{"formula": "RhCl(PF3)2* → RhCl(PF3)* + PF3* on Rh(111) precovered with 15.9 Zn atoms/nm²", "case": "simulation cell of 1.57 nm² in the surface plane", "xc": "harmonic transition-state theory on r2SCAN+rVV10//rev-vdW-DF2", "remark": "the same calculation in rev-vdW-DF2 missed its lab check on clean surfaces' barriers; no saddle was found on the path; the slab's lower magnetic state isn't used; may be too fast, as any rise to the separated fragments isn't counted", "log10 of the reaction probability per incident gas molecule at 300 °C": 0.0}
{"formula": "elementary step CH3OH* → CH2OH* + H* on Ru(0001) precovered with 1.9 cyclopentadienyl groups per nm²", "case": "simulation cell of 1.59 nm² in the surface plane", "xc": "harmonic transition-state theory on r2SCAN+rVV10//rev-vdW-DF2", "remark": "the same calculation in rev-vdW-DF2 missed its lab check on clean surfaces' barriers; any barrier to entering the layer is left out", "log10(reaction probability per collision from the gas) at 300 °C, site blocking by the layer ignored": -2.8}
{"formula": "the reaction Ir(EtCp)(cod)* → Ir(cyclo[C(CHCH3)CHCHCHCH])(cod)* + H* on Ir(211) precovered with 7.7 CO per nm²", "case": "1.82 nm² cell, cod: 1,5-cyclooctadiene", "xc": "harmonic transition-state theory on r2SCAN+rVV10//rev-vdW-DF2", "remark": "the same calculation in rev-vdW-DF2 missed its lab check on clean surfaces' barriers; any barrier to entering the layer is left out; may be too fast, as any rise to the separated fragments isn't counted", "log10(reaction probability per collision from the gas) at 300 °C, site blocking by the layer ignored": 0.0}
{"formula": "the reaction MoOCl4* → MoCl4* + O* on Mo(321) precovered with 16.2 B per nm²", "case": "1.11 nm² cell", "xc": "harmonic transition-state theory on optB88-vdW//rev-vdW-DF2", "remark": "the same calculation in rev-vdW-DF2 missed its lab check on clean surfaces' barriers; the search may have missed a lower arrangement of the layer; the barrier may be far too high, as the top wasn't joined to the reactant; no saddle, as the path falls straight to the products; may be too fast, as any rise to the separated fragments isn't counted", "log10 of the reaction probability per incident gas molecule at 300 °C": 0.0}